DFT results

A (101̄0)-oriented surface of Nb₂NiAl₃ intermetallic (space group #194) (13.3 Å film) was studied in GGA-PBEsol, where its surface energy equals 2.3 J/m².